## TaSF2 [P4/mmm]
GGA-PBE results
E_f: -2.02 eV per atom